Relaxed structures from a DFT study of Al at the coincidence interface of Rh(111) with Ti(0001)

They can include metastable forms and reference structures, such as a clean host or a free molecule. Learned potentials proposed many of the starting structures, and made any amorphous part.

A periodic cell (AlRh95Ti52), relaxed in r2SCAN with the first 29 atoms held:
148
Lattice="10.749 0 0 -5.3745 9.3089 0 -5.3745 3.103 22.1486" pbc="T T T"
Ti -4.969 7.659 18.939
Ti -3.785 2.795 19.011
Ti -0.864 3.446 18.991
Ti 2.001 4.011 18.991
Ti 4.849 4.749 19.002
Ti -2.893 5.594 19.023
Ti 0.08 6.21 18.991
Ti 2.954 6.893 19.023
Ti -1.983 8.308 19.002
Ti 0.976 9.065 19.011
Ti -7.024 9.92 19.002
Ti -4.219 10.489 19.023
Ti -1.349 11.116 19.011
Rh 0.406 4.556 21.026
Rh -6.277 6.887 21.047
Rh -3.647 6.912 21.047
Rh -4.983 9.177 21.047
Rh -2.258 4.454 21.055
Rh -4.87 4.568 21.092
Rh 3.139 4.638 21.051
Rh -1.033 6.882 21.051
Rh 1.65 6.914 21.055
Rh -7.695 9.118 21.092
Rh -2.342 9.29 21.092
Rh -6.264 11.456 21.051
Rh -3.549 11.609 21.055
Rh 0.303 9.237 21.178
Rh -8.971 11.435 21.178
Rh -0.864 11.614 21.178
Rh 1.773 0.648 1.218
Rh 4.452 0.66 1.191
Rh 7.121 0.698 1.193
Rh 9.812 0.714 1.222
Rh 0.415 3.001 1.191
Rh 3.091 2.977 1.186
Rh 5.756 2.991 1.19
Rh 8.441 3.012 1.189
Rh -0.949 5.318 1.19
Rh 1.74 5.343 1.191
Rh 4.396 5.316 1.22
Rh 7.084 5.317 1.221
Rh -2.254 7.629 1.22
Rh 0.423 7.669 1.189
Rh 3.098 7.694 1.219
Rh 5.775 7.657 1.256
Rh -0.942 2.237 3.388
Rh 1.745 2.222 3.391
Rh 4.427 2.214 3.38
Rh 7.114 2.229 3.385
Rh 3.071 4.545 3.385
Rh 5.76 4.543 3.388
Rh -2.292 4.551 3.389
Rh 0.4 4.553 3.388
Rh -3.628 6.868 3.397
Rh -0.929 6.871 3.39
Rh 1.744 6.883 3.392
Rh 4.42 6.882 3.403
Rh -4.969 9.214 3.399
Rh -2.273 9.196 3.39
Rh 0.409 9.205 3.388
Rh 3.088 9.222 3.395
Rh 4.439 3.782 5.548
Rh -3.625 8.411 5.546
Rh 5.772 1.447 5.578
Rh 8.465 1.448 5.579
Rh 0.415 1.455 5.574
Rh 3.099 1.454 5.571
Rh -0.951 3.774 5.562
Rh 1.746 3.783 5.575
Rh 7.117 3.759 5.577
Rh -2.293 6.083 5.572
Rh 0.389 6.1 5.584
Rh 3.072 6.11 5.578
Rh 5.767 6.091 5.566
Rh -0.949 8.426 5.578
Rh 1.729 8.438 5.58
Rh 4.427 8.438 5.571
Rh 3.103 3.03 7.743
Rh -4.982 7.644 7.715
Rh -2.304 7.607 7.749
Rh 3.054 7.68 7.749
Rh -3.596 9.966 7.735
Rh -2.267 2.982 7.781
Rh 0.399 3.025 7.761
Rh 5.757 2.999 7.772
Rh -3.641 5.28 7.754
Rh -0.957 5.303 7.775
Rh 1.72 5.341 7.778
Rh 4.396 5.347 7.754
Rh 0.373 7.642 7.784
Rh -6.278 9.991 7.754
Rh -0.943 9.965 7.781
Rh 1.748 9.994 7.787
Al 1.832 2.209 9.74
Rh -4.881 9.163 9.945
Rh 5.649 4.519 10.019
Rh -3.719 6.785 9.953
Rh 4.382 6.966 9.953
Rh -2.247 9.121 10.018
Rh 3.132 9.319 10.025
Rh -0.767 2.187 10.105
Rh 4.392 2.191 10.101
Rh 7.051 2.222 10.086
Rh -2.318 4.449 10.075
Rh 0.393 4.568 10.087
Rh 3.033 4.607 10.089
Rh -1.029 6.806 10.086
Rh 1.686 6.956 10.065
Rh 0.397 9.241 10.077
Ti -2.129 2.23 12.093
Ti 3.76 3.525 12.141
Ti -4.021 4.388 12.096
Ti -1.176 5.105 12.146
Ti 1.705 5.686 12.128
Ti 4.627 6.341 12.122
Ti -3.201 7.324 12.107
Ti -0.328 7.936 12.109
Ti 2.484 8.51 12.11
Ti -5.502 9.399 12.132
Ti -2.519 10.108 12.136
Ti 0.739 2.948 12.158
Ti 0.436 10.763 12.199
Ti -3.724 2.695 14.43
Ti -0.854 3.366 14.397
Ti 2.079 4.068 14.389
Ti 4.966 4.757 14.418
Ti -2.903 5.554 14.376
Ti 0.039 6.253 14.387
Ti 2.936 6.952 14.382
Ti -4.943 7.675 14.361
Ti -2.011 8.39 14.418
Ti 0.867 9.089 14.435
Ti -7.073 9.857 14.408
Ti -4.14 10.524 14.374
Ti -1.242 11.213 14.447
Ti 0.801 2.867 16.742
Ti 3.725 3.575 16.743
Ti -4.122 4.372 16.712
Ti -1.252 5.068 16.737
Ti 1.682 5.745 16.739
Ti -6.197 6.442 16.692
Ti -3.291 7.202 16.696
Ti -0.395 7.926 16.743
Ti 2.52 8.577 16.714
Ti -5.407 9.347 16.689
Ti -2.544 10.029 16.716
Ti -7.481 11.485 16.745
Ti 0.413 10.765 16.772

A slab (AlRh95Ti52, net moment 15.9 μB), relaxed in r2SCAN with the first 29 atoms held:
148
Lattice="10.749 0 0 -5.3745 9.3089 0 0 0 32.92" pbc="T T F"
Ti 9.1 0.612 13.345
Ti -0.865 3.447 13.334
Ti 2.001 4.011 13.334
Ti 4.849 4.749 13.345
Ti 0.08 6.211 13.334
Ti 5.78 7.66 13.281
Ti -1.983 8.309 13.345
Ti 1.156 1.181 13.366
Ti 4.026 1.808 13.354
Ti 6.964 2.796 13.354
Ti -2.893 5.595 13.366
Ti 2.954 6.894 13.366
Ti 0.976 9.066 13.354
Rh -0.889 2.148 15.394
Rh 1.826 2.3 15.398
Rh -2.259 4.455 15.398
Rh 0.405 4.557 15.369
Rh 3.139 4.639 15.394
Rh 5.879 4.569 15.435
Rh -3.647 6.913 15.39
Rh -1.033 6.882 15.394
Rh 1.649 6.914 15.398
Rh 4.472 6.888 15.39
Rh 3.054 9.119 15.435
Rh -4.983 9.178 15.39
Rh -2.342 9.291 15.435
Rh 7.153 2.127 15.521
Rh 4.511 2.305 15.521
Rh 0.302 9.237 15.521
Ti 10.722 0.026 6.502
Ti 2.879 0.737 6.497
Ti 5.771 1.457 6.527
Ti 8.65 2.184 6.523
Ti 0.803 2.89 6.524
Ti 3.701 3.588 6.523
Ti 6.594 4.32 6.497
Ti -1.253 5.042 6.524
Ti 1.638 5.745 6.523
Ti 4.533 6.46 6.502
Ti -3.319 7.193 6.502
Ti -0.415 7.907 6.524
Ti 2.464 8.621 6.497
Ti 9.078 0.507 8.675
Ti 1.235 1.203 8.67
Ti 4.111 1.909 8.695
Ti 6.995 2.667 8.695
Ti -0.849 3.364 8.693
Ti 2.055 4.078 8.693
Ti 4.941 4.794 8.675
Ti -2.927 5.511 8.67
Ti -0.015 6.235 8.693
Ti 2.883 6.961 8.67
Ti 5.771 7.662 8.665
Ti -2.078 8.377 8.675
Ti 0.835 9.101 8.694
Ti -3.294 7.2 11.05
Ti 10.713 0.036 11.05
Ti 2.831 0.72 11.065
Ti 5.776 1.455 11.114
Ti 8.635 2.178 11.088
Ti 0.795 2.866 11.09
Ti 3.722 3.568 11.088
Ti 6.614 4.373 11.064
Ti -1.259 5.063 11.091
Ti 1.673 5.744 11.091
Ti 4.539 6.438 11.05
Ti -0.4 7.927 11.088
Ti 2.511 8.58 11.064
Rh 8.499 1.429 17.714
Rh 0.429 1.467 17.681
Rh 3.104 1.491 17.71
Rh -0.918 3.766 17.689
Rh 1.753 3.805 17.688
Rh 4.444 3.82 17.714
Rh 7.152 3.753 17.711
Rh -2.281 6.081 17.682
Rh 0.384 6.099 17.688
Rh 3.071 6.122 17.681
Rh 5.793 6.108 17.684
Rh -3.63 8.447 17.683
Rh -0.973 8.421 17.714
Rh 1.713 8.425 17.711
Rh 4.431 8.425 17.683
Rh 5.781 1.454 17.761
Rh 1.754 0.681 19.879
Rh 4.43 0.679 19.904
Rh 7.127 0.67 19.904
Rh 9.829 0.669 19.878
Rh 0.416 3.004 19.878
Rh 3.097 3.023 19.885
Rh 5.785 3.011 19.904
Rh 8.482 2.992 19.886
Rh -0.943 5.325 19.878
Rh 1.746 5.341 19.877
Rh 7.125 5.329 19.879
Rh 4.437 5.351 19.878
Rh -2.297 7.65 19.878
Rh 0.389 7.654 19.886
Rh 3.09 7.661 19.879
Rh 5.781 7.66 19.884
Rh -0.933 2.227 22.083
Rh 1.75 2.228 22.083
Rh 4.435 2.232 22.091
Rh 7.129 2.23 22.092
Rh -2.281 4.557 22.083
Rh 0.407 4.556 22.078
Rh 3.094 4.561 22.083
Rh 5.782 4.551 22.066
Rh -3.626 6.884 22.089
Rh -0.94 6.882 22.083
Rh 1.752 6.884 22.083
Rh 4.439 6.885 22.089
Rh -4.968 9.209 22.089
Rh -2.275 9.213 22.065
Rh 0.406 9.207 22.091
Rh 3.09 9.214 22.066
Rh 0.407 1.448 24.267
Rh 3.092 1.445 24.26
Rh 8.469 1.445 24.259
Rh 5.78 1.454 24.276
Rh -0.941 3.779 24.263
Rh 1.753 3.779 24.263
Rh 4.443 3.787 24.259
Rh 7.117 3.786 24.26
Rh -2.287 6.11 24.267
Rh 0.405 6.112 24.263
Rh 3.097 6.112 24.267
Rh 5.78 6.12 24.281
Rh -3.634 8.429 24.28
Rh -0.947 8.438 24.259
Rh 1.757 8.439 24.261
Rh 4.448 8.43 24.281
Rh 1.75 0.687 26.428
Rh 4.429 0.669 26.419
Rh 7.141 0.672 26.418
Rh 9.822 0.69 26.427
Rh 0.41 3.001 26.418
Rh 3.097 3.005 26.422
Rh 5.783 3.019 26.419
Rh 8.47 3.004 26.421
Rh -0.938 5.331 26.418
Rh 1.756 5.336 26.418
Rh 4.427 5.332 26.428
Rh 7.136 5.331 26.427
Rh -2.271 7.649 26.426
Rh 0.409 7.659 26.422
Rh 3.092 7.651 26.428
Al 5.783 7.658 26.442

A slab (AlRh95Ti52, net moment 14 μB), relaxed in r2SCAN with the first 29 atoms held:
148
Lattice="10.749 0 0 -5.3745 9.3089 0 0 0 32.92" pbc="T T F"
Ti 9.1 0.612 13.345
Ti -0.865 3.447 13.334
Ti 2.001 4.011 13.334
Ti 4.849 4.749 13.345
Ti 0.08 6.211 13.334
Ti 5.78 7.66 13.281
Ti -1.983 8.309 13.345
Ti 1.156 1.181 13.366
Ti 4.026 1.808 13.354
Ti 6.964 2.796 13.354
Ti -2.893 5.595 13.366
Ti 2.954 6.894 13.366
Ti 0.976 9.066 13.354
Rh -0.889 2.148 15.394
Rh 1.826 2.3 15.398
Rh -2.259 4.455 15.398
Rh 0.405 4.557 15.369
Rh 3.139 4.639 15.394
Rh 5.879 4.569 15.435
Rh -3.647 6.913 15.39
Rh -1.033 6.882 15.394
Rh 1.649 6.914 15.398
Rh 4.472 6.888 15.39
Rh 3.054 9.119 15.435
Rh -4.983 9.178 15.39
Rh -2.342 9.291 15.435
Rh 7.153 2.127 15.521
Rh 4.511 2.305 15.521
Rh 0.302 9.237 15.521
Ti 10.731 0.023 6.502
Ti 2.888 0.734 6.497
Ti 5.779 1.454 6.528
Ti 8.659 2.18 6.523
Ti 0.811 2.887 6.524
Ti 3.709 3.584 6.522
Ti 6.603 4.317 6.498
Ti -1.245 5.039 6.524
Ti 1.647 5.743 6.523
Ti 4.541 6.457 6.502
Ti -3.31 7.189 6.502
Ti -0.406 7.904 6.524
Ti 2.473 8.618 6.497
Ti 9.085 0.504 8.675
Ti 1.243 1.201 8.671
Ti 4.118 1.907 8.695
Ti 7.003 2.664 8.696
Ti -0.842 3.361 8.693
Ti 2.063 4.076 8.693
Ti 4.948 4.79 8.675
Ti -2.92 5.508 8.671
Ti -0.007 6.232 8.693
Ti 2.89 6.959 8.671
Ti 5.779 7.659 8.665
Ti -2.071 8.374 8.675
Ti 0.842 9.097 8.695
Ti -3.292 7.198 11.05
Ti 10.715 0.034 11.05
Ti 2.833 0.718 11.065
Ti 5.779 1.453 11.114
Ti 8.638 2.177 11.088
Ti 0.798 2.865 11.09
Ti 3.724 3.567 11.088
Ti 6.616 4.372 11.065
Ti -1.257 5.062 11.09
Ti 1.675 5.743 11.091
Ti 4.541 6.437 11.05
Ti -0.397 7.925 11.088
Ti 2.514 8.579 11.064
Rh 8.499 1.427 17.712
Rh 0.429 1.467 17.689
Rh 3.104 1.49 17.708
Rh 5.781 1.451 17.749
Rh 7.156 3.75 17.715
Rh -0.916 3.766 17.686
Rh 1.751 3.806 17.685
Rh 4.44 3.817 17.719
Rh -2.279 6.082 17.683
Rh 0.384 6.098 17.688
Rh 3.068 6.123 17.682
Rh 5.792 6.113 17.687
Rh -3.629 8.448 17.68
Rh -0.974 8.421 17.713
Rh 1.713 8.425 17.711
Rh 4.43 8.426 17.68
Rh 1.753 0.682 19.885
Rh 4.429 0.679 19.898
Rh 7.128 0.671 19.898
Rh 9.829 0.67 19.884
Rh 0.416 3 19.882
Rh 3.104 3.024 19.877
Rh 5.785 3.01 19.897
Rh 8.475 2.994 19.878
Rh -0.943 5.323 19.878
Rh 1.746 5.339 19.879
Rh 4.439 5.348 19.879
Rh 7.123 5.326 19.88
Rh -2.296 7.653 19.88
Rh 0.39 7.657 19.887
Rh 3.09 7.664 19.881
Rh 5.782 7.655 19.868
Rh -0.929 2.228 22.09
Rh 1.748 2.228 22.092
Rh 4.435 2.231 22.087
Rh 7.13 2.229 22.087
Rh 0.407 4.548 22.078
Rh -2.278 4.555 22.081
Rh 3.092 4.557 22.08
Rh 5.782 4.561 22.086
Rh -3.626 6.884 22.083
Rh -0.94 6.879 22.082
Rh 1.752 6.882 22.083
Rh 4.44 6.886 22.082
Rh -4.966 9.213 22.096
Rh -2.291 9.212 22.088
Rh 0.405 9.21 22.089
Rh 3.106 9.212 22.086
Al 0.409 1.453 24.288
Rh 3.086 1.455 24.266
Rh 5.781 1.452 24.259
Rh 8.476 1.452 24.263
Rh -0.935 3.774 24.264
Rh 1.748 3.776 24.265
Rh 4.437 3.783 24.256
Rh 7.124 3.781 24.257
Rh -2.283 6.108 24.261
Rh 0.404 6.106 24.264
Rh 3.092 6.11 24.26
Rh 5.779 6.109 24.261
Rh -3.63 8.439 24.271
Rh -0.943 8.435 24.265
Rh 1.752 8.436 24.265
Rh 4.44 8.439 24.27
Rh 1.742 0.684 26.396
Rh 4.441 0.679 26.413
Rh 7.128 0.681 26.413
Rh 9.829 0.686 26.395
Rh 0.41 2.99 26.392
Rh 3.094 3.004 26.412
Rh 5.783 3.003 26.408
Rh 8.474 3.003 26.413
Rh -0.938 5.329 26.412
Rh 1.753 5.331 26.413
Rh 4.436 5.333 26.41
Rh 7.127 5.33 26.41
Rh -2.28 7.655 26.416
Rh 0.409 7.659 26.413
Rh 3.098 7.66 26.417
Rh 5.783 7.661 26.418

A slab (AlRh96Ti52, net moment 14.3 μB), relaxed in r2SCAN with the first 29 atoms held:
149
Lattice="10.749 0 0 -5.3745 9.3089 0 0 0 32.92" pbc="T T F"
Ti 9.1 0.612 13.345
Ti -0.865 3.447 13.334
Ti 2.001 4.011 13.334
Ti 4.849 4.749 13.345
Ti 0.08 6.211 13.334
Ti 5.78 7.66 13.281
Ti -1.983 8.309 13.345
Ti 1.156 1.181 13.366
Ti 4.026 1.808 13.354
Ti 6.964 2.796 13.354
Ti -2.893 5.595 13.366
Ti 2.954 6.894 13.366
Ti 0.976 9.066 13.354
Rh -0.889 2.148 15.394
Rh 1.826 2.3 15.398
Rh -2.259 4.455 15.398
Rh 0.405 4.557 15.369
Rh 3.139 4.639 15.394
Rh 5.879 4.569 15.435
Rh -3.647 6.913 15.39
Rh -1.033 6.882 15.394
Rh 1.649 6.914 15.398
Rh 4.472 6.888 15.39
Rh 3.054 9.119 15.435
Rh -4.983 9.178 15.39
Rh -2.342 9.291 15.435
Rh 7.153 2.127 15.521
Rh 4.511 2.305 15.521
Rh 0.302 9.237 15.521
Al 5.296 1.63 4.679
Ti 2.988 0.784 6.417
Ti 8.601 2.161 6.443
Ti 3.777 3.513 6.435
Ti 6.574 4.215 6.405
Ti -0.397 7.994 6.42
Ti 2.424 8.645 6.436
Ti 10.674 0.01 6.522
Ti 0.844 2.883 6.494
Ti -1.279 5.008 6.51
Ti 1.649 5.784 6.517
Ti 4.599 6.403 6.52
Ti -3.292 7.254 6.516
Ti 5.792 1.446 7.051
Ti 1.237 1.165 8.643
Ti -2.962 5.54 8.64
Ti -0.06 6.228 8.648
Ti 8.993 0.534 8.659
Ti -0.804 3.321 8.654
Ti 2.082 4.109 8.655
Ti 4.971 4.691 8.664
Ti 2.948 6.964 8.654
Ti 5.783 7.663 8.69
Ti -1.999 8.439 8.658
Ti 7.159 2.787 8.842
Ti 0.88 8.898 8.841
Ti 3.948 1.968 8.874
Ti 10.697 0.045 11.048
Ti 5.788 1.451 11.046
Ti -3.276 7.207 11.049
Ti 2.791 0.688 11.072
Ti 8.688 2.168 11.094
Ti 0.83 2.867 11.08
Ti 3.705 3.623 11.091
Ti 6.611 4.41 11.069
Ti -1.269 5.038 11.078
Ti 1.654 5.765 11.079
Ti 4.546 6.419 11.051
Ti -0.432 7.891 11.089
Ti 2.553 8.562 11.074
Rh 8.499 1.429 17.715
Rh 0.43 1.467 17.682
Rh 3.104 1.491 17.712
Rh 5.782 1.454 17.75
Rh -0.917 3.767 17.689
Rh 1.753 3.805 17.689
Rh 4.444 3.82 17.715
Rh 7.153 3.754 17.712
Rh -2.28 6.082 17.682
Rh 0.385 6.099 17.689
Rh 3.072 6.122 17.682
Rh 5.794 6.108 17.683
Rh -3.629 8.447 17.683
Rh -0.973 8.422 17.715
Rh 1.714 8.425 17.712
Rh 4.431 8.426 17.683
Rh 1.757 0.681 19.881
Rh 4.431 0.679 19.898
Rh 7.127 0.671 19.898
Rh 9.827 0.669 19.881
Rh 0.417 3.003 19.878
Rh 3.101 3.022 19.887
Rh 5.787 3.01 19.898
Rh 8.48 2.991 19.887
Rh -0.943 5.325 19.878
Rh 1.747 5.341 19.878
Rh 4.439 5.349 19.88
Rh 7.125 5.326 19.881
Rh -2.295 7.653 19.881
Rh 0.39 7.657 19.887
Rh 3.089 7.663 19.881
Rh 5.782 7.66 19.877
Rh -0.931 2.23 22.082
Rh 1.752 2.23 22.083
Rh 4.438 2.232 22.088
Rh 7.129 2.23 22.088
Rh -2.279 4.556 22.083
Rh 0.408 4.557 22.078
Rh 3.093 4.56 22.082
Rh 5.782 4.562 22.086
Rh -3.624 6.884 22.084
Rh -0.937 6.88 22.082
Rh 1.751 6.883 22.082
Rh 4.439 6.885 22.084
Rh -4.966 9.21 22.085
Rh -2.283 9.208 22.086
Rh 0.406 9.209 22.088
Rh 3.1 9.209 22.086
Rh 0.408 1.453 24.265
Rh 3.093 1.454 24.265
Rh 5.781 1.454 24.263
Rh 8.47 1.453 24.263
Rh -0.938 3.78 24.263
Rh 1.75 3.782 24.263
Rh 4.437 3.783 24.264
Rh 7.124 3.782 24.265
Rh -2.283 6.108 24.265
Rh 0.405 6.109 24.263
Rh 3.093 6.11 24.265
Rh 5.78 6.11 24.268
Rh -3.625 8.435 24.268
Rh -0.939 8.435 24.264
Rh 1.75 8.435 24.265
Rh 4.438 8.435 24.268
Rh 1.756 0.678 26.421
Rh 4.442 0.677 26.418
Rh 7.128 0.679 26.418
Rh 9.817 0.68 26.42
Rh 0.412 3.006 26.417
Rh 3.098 3.006 26.418
Rh 5.784 3.005 26.418
Rh 8.472 3.005 26.418
Rh -0.933 5.331 26.417
Rh 1.753 5.333 26.417
Rh 4.439 5.333 26.42
Rh 7.127 5.331 26.42
Rh -2.276 7.657 26.42
Rh 0.41 7.659 26.418
Rh 3.097 7.662 26.421
Rh 5.785 7.66 26.422

A slab (AlRh96Ti52, net moment 14.1 μB), relaxed in r2SCAN with the first 29 atoms held:
149
Lattice="10.749 0 0 -5.3745 9.3089 0 0 0 32.92" pbc="T T F"
Ti 9.1 0.612 13.345
Ti -0.865 3.447 13.334
Ti 2.001 4.011 13.334
Ti 4.849 4.749 13.345
Ti 0.08 6.211 13.334
Ti 5.78 7.66 13.281
Ti -1.983 8.309 13.345
Ti 1.156 1.181 13.366
Ti 4.026 1.808 13.354
Ti 6.964 2.796 13.354
Ti -2.893 5.595 13.366
Ti 2.954 6.894 13.366
Ti 0.976 9.066 13.354
Rh -0.889 2.148 15.394
Rh 1.826 2.3 15.398
Rh -2.259 4.455 15.398
Rh 0.405 4.557 15.369
Rh 3.139 4.639 15.394
Rh 5.879 4.569 15.435
Rh -3.647 6.913 15.39
Rh -1.033 6.882 15.394
Rh 1.649 6.914 15.398
Rh 4.472 6.888 15.39
Rh 3.054 9.119 15.435
Rh -4.983 9.178 15.39
Rh -2.342 9.291 15.435
Rh 7.153 2.127 15.521
Rh 4.511 2.305 15.521
Rh 0.302 9.237 15.521
Al 8.697 1.67 4.684
Ti 10.629 0.089 6.407
Ti 5.874 1.482 6.426
Ti 0.715 2.858 6.428
Ti 6.653 4.266 6.426
Ti 2.492 8.714 6.426
Ti 2.812 0.725 6.515
Ti 3.751 3.574 6.512
Ti -1.251 4.994 6.458
Ti 1.607 5.721 6.518
Ti 4.52 6.493 6.471
Ti -3.289 7.141 6.517
Ti -0.394 7.98 6.537
Ti 8.658 2.2 7.057
Ti 4.959 4.856 8.635
Ti 2.843 6.953 8.637
Ti 5.803 7.684 8.631
Ti 1.133 1.233 8.652
Ti 4.112 1.855 8.662
Ti 2.088 4.028 8.65
Ti -2.901 5.419 8.657
Ti -0.046 6.282 8.674
Ti -2.087 8.372 8.691
Ti 0.895 9.176 8.686
Ti 6.795 2.724 8.844
Ti -0.696 3.513 8.838
Ti 9.119 0.33 8.855
Ti 8.636 2.193 11.011
Ti 4.522 6.465 11.038
Ti -3.295 7.186 11.048
Ti 0.012 0.012 11.06
Ti 2.819 0.728 11.062
Ti 5.75 1.423 11.118
Ti 0.842 2.854 11.095
Ti 3.757 3.57 11.073
Ti 6.601 4.422 11.072
Ti -1.265 5.109 11.1
Ti 1.665 5.712 11.079
Ti -0.39 7.937 11.089
Ti 2.476 8.532 11.069
Rh 8.5 1.429 17.714
Rh 0.43 1.467 17.683
Rh 3.104 1.491 17.71
Rh 5.782 1.454 17.749
Rh -0.917 3.766 17.689
Rh 1.753 3.805 17.688
Rh 4.445 3.82 17.714
Rh 7.154 3.753 17.712
Rh -2.28 6.082 17.683
Rh 0.385 6.098 17.689
Rh 3.072 6.122 17.682
Rh 5.794 6.108 17.683
Rh -3.629 8.447 17.683
Rh -0.973 8.421 17.715
Rh 1.713 8.425 17.711
Rh 4.431 8.426 17.683
Rh 1.757 0.681 19.881
Rh 4.431 0.679 19.898
Rh 7.127 0.671 19.898
Rh 9.827 0.669 19.881
Rh 0.417 3.004 19.878
Rh 3.101 3.021 19.887
Rh 5.787 3.009 19.898
Rh 8.48 2.991 19.887
Rh -0.942 5.325 19.879
Rh 1.747 5.341 19.878
Rh 4.439 5.348 19.879
Rh 7.125 5.326 19.881
Rh -2.295 7.653 19.88
Rh 0.39 7.657 19.887
Rh 3.089 7.663 19.881
Rh 5.782 7.66 19.877
Rh -0.931 2.23 22.082
Rh 1.752 2.23 22.083
Rh 4.438 2.232 22.088
Rh 7.129 2.229 22.088
Rh -2.278 4.556 22.083
Rh 0.408 4.557 22.078
Rh 3.093 4.56 22.082
Rh 5.782 4.562 22.086
Rh -3.624 6.884 22.084
Rh -0.937 6.88 22.082
Rh 1.751 6.883 22.082
Rh 4.44 6.885 22.084
Rh -4.966 9.21 22.085
Rh -2.283 9.208 22.086
Rh 0.407 9.208 22.088
Rh 3.1 9.209 22.086
Rh 0.408 1.453 24.265
Rh 3.093 1.454 24.264
Rh 5.781 1.454 24.263
Rh 8.47 1.453 24.263
Rh -0.937 3.78 24.263
Rh 1.75 3.782 24.263
Rh 4.437 3.783 24.263
Rh 7.124 3.782 24.264
Rh -2.283 6.108 24.265
Rh 0.405 6.108 24.263
Rh 3.094 6.11 24.265
Rh 5.78 6.11 24.268
Rh -3.625 8.435 24.268
Rh -0.939 8.434 24.264
Rh 1.751 8.435 24.264
Rh 4.438 8.435 24.268
Rh 1.756 0.677 26.42
Rh 4.442 0.677 26.418
Rh 7.129 0.679 26.418
Rh 9.817 0.68 26.42
Rh 0.412 3.006 26.417
Rh 3.098 3.005 26.418
Rh 5.784 3.005 26.418
Rh 8.473 3.005 26.417
Rh -0.933 5.331 26.417
Rh 1.753 5.333 26.417
Rh 4.439 5.333 26.42
Rh 7.127 5.331 26.42
Rh -2.276 7.657 26.42
Rh 0.41 7.659 26.418
Rh 3.097 7.662 26.421
Rh 5.785 7.66 26.422

A slab (AlRh96Ti52, net moment 13.9 μB), relaxed in r2SCAN with the first 29 atoms held:
149
Lattice="10.749 0 0 -5.3745 9.3089 0 0 0 32.92" pbc="T T F"
Ti 9.1 0.612 13.345
Ti -0.865 3.447 13.334
Ti 2.001 4.011 13.334
Ti 4.849 4.749 13.345
Ti 0.08 6.211 13.334
Ti 5.78 7.66 13.281
Ti -1.983 8.309 13.345
Ti 1.156 1.181 13.366
Ti 4.026 1.808 13.354
Ti 6.964 2.796 13.354
Ti -2.893 5.595 13.366
Ti 2.954 6.894 13.366
Ti 0.976 9.066 13.354
Rh -0.889 2.148 15.394
Rh 1.826 2.3 15.398
Rh -2.259 4.455 15.398
Rh 0.405 4.557 15.369
Rh 3.139 4.639 15.394
Rh 5.879 4.569 15.435
Rh -3.647 6.913 15.39
Rh -1.033 6.882 15.394
Rh 1.649 6.914 15.398
Rh 4.472 6.888 15.39
Rh 3.054 9.119 15.435
Rh -4.983 9.178 15.39
Rh -2.342 9.291 15.435
Rh 7.153 2.127 15.521
Rh 4.511 2.305 15.521
Rh 0.302 9.237 15.521
Al 6.556 3.704 4.681
Ti 8.56 2.248 6.428
Ti 3.821 3.616 6.415
Ti -1.314 5.016 6.424
Ti 4.61 6.406 6.415
Ti -3.3 7.174 6.438
Ti 2.905 0.828 6.506
Ti 5.803 1.531 6.467
Ti 0.74 2.88 6.537
Ti 1.71 5.734 6.512
Ti -0.433 7.883 6.521
Ti 2.463 8.652 6.46
Ti 5.375 9.284 6.514
Ti 6.616 4.343 7.036
Ti 9.112 0.535 8.638
Ti 0.037 6.187 8.647
Ti 2.924 7.027 8.625
Ti 5.805 7.562 8.644
Ti 1.228 1.2 8.681
Ti 4.181 1.988 8.685
Ti -0.95 3.397 8.671
Ti 2.059 4.017 8.659
Ti -2.096 8.443 8.654
Ti 0.814 9.089 8.665
Ti 4.744 4.863 8.817
Ti -2.743 5.683 8.795
Ti 7.04 2.488 8.879
Ti 10.715 0.016 11.045
Ti 6.621 4.401 10.967
Ti 2.843 0.739 11.065
Ti 5.741 1.412 11.123
Ti 8.682 2.155 11.094
Ti 0.783 2.875 11.087
Ti 3.702 3.546 11.093
Ti -1.216 5.059 11.094
Ti 1.705 5.745 11.074
Ti 4.528 6.488 11.059
Ti -3.294 7.244 11.06
Ti -0.404 7.897 11.076
Ti 2.494 8.61 11.052
Rh 8.5 1.429 17.715
Rh 0.429 1.467 17.682
Rh 3.104 1.491 17.711
Rh 5.781 1.453 17.749
Rh -0.918 3.766 17.689
Rh 1.753 3.805 17.689
Rh 4.445 3.82 17.714
Rh 7.153 3.753 17.711
Rh -2.28 6.082 17.683
Rh 0.385 6.098 17.688
Rh 3.072 6.122 17.682
Rh 5.795 6.108 17.683
Rh -3.629 8.447 17.683
Rh -0.973 8.421 17.715
Rh 1.714 8.425 17.711
Rh 4.431 8.425 17.683
Rh 1.757 0.681 19.881
Rh 4.431 0.679 19.898
Rh 7.127 0.671 19.898
Rh 9.826 0.669 19.881
Rh 0.417 3.003 19.879
Rh 3.101 3.021 19.887
Rh 5.786 3.009 19.898
Rh 8.481 2.991 19.888
Rh -0.943 5.325 19.879
Rh 1.747 5.341 19.878
Rh 4.439 5.348 19.879
Rh 7.125 5.326 19.881
Rh -2.295 7.652 19.88
Rh 0.389 7.657 19.887
Rh 3.089 7.663 19.881
Rh 5.782 7.66 19.878
Rh -0.932 2.23 22.082
Rh 1.751 2.23 22.082
Rh 4.437 2.232 22.088
Rh 7.129 2.229 22.088
Rh -2.279 4.556 22.082
Rh 0.407 4.556 22.078
Rh 3.092 4.56 22.082
Rh 5.782 4.561 22.086
Rh -3.624 6.883 22.084
Rh -0.938 6.88 22.082
Rh 1.751 6.883 22.082
Rh 4.439 6.885 22.084
Rh -4.966 9.21 22.084
Rh -2.284 9.208 22.086
Rh 0.406 9.208 22.088
Rh 3.099 9.209 22.086
Rh 0.407 1.452 24.265
Rh 3.092 1.453 24.264
Rh 5.78 1.453 24.263
Rh 8.469 1.452 24.263
Rh -0.938 3.78 24.263
Rh 1.75 3.781 24.263
Rh 4.436 3.783 24.263
Rh 7.123 3.781 24.264
Rh -2.284 6.107 24.265
Rh 0.405 6.108 24.263
Rh 3.093 6.11 24.265
Rh 5.779 6.109 24.268
Rh -3.626 8.434 24.268
Rh -0.94 8.434 24.264
Rh 1.75 8.435 24.264
Rh 4.438 8.435 24.268
Rh 1.756 0.677 26.421
Rh 4.441 0.677 26.418
Rh 7.128 0.678 26.418
Rh 9.817 0.679 26.42
Rh 0.411 3.005 26.417
Rh 3.097 3.005 26.418
Rh 5.783 3.004 26.418
Rh 8.472 3.005 26.418
Rh -0.933 5.33 26.417
Rh 1.752 5.333 26.418
Rh 4.439 5.333 26.42
Rh 7.127 5.331 26.42
Rh -2.276 7.657 26.42
Rh 0.41 7.659 26.418
Rh 3.097 7.661 26.421
Rh 5.784 7.659 26.422
